Calculated properties

DFT-HSE06 predicts that ZnCdHgS3 (Cc) has a K_0 of 64 GPa.
PET-OMat-S (machine-learned potential) gives CrMoCN (P3m1) a K_0 of 302 GPa.